Compound & Symmetry & Case & Theory & Remark & Result \\
\hline
tetragonal Rb$_{2}$VF$_{5}$ & P4/mmm & - & r²SCAN & - & V/N 19.1 Å³/atom \\
Ca4SbBr5 & C2/m & wavelength: 355, thickness: 2000, diameter: 80, bias: 5, gap: HSE06, bands: semilocal, electron mobility: 5, hole mobility: 2.6, permittivity: 10 & a device simulation on DFT inputs & with an input set by hand & photodiode electron mobility μ$_{n}$ 5.0 cm²/Vs; μ$_{p}$ in the photodiode 2.6 cm²/Vs \\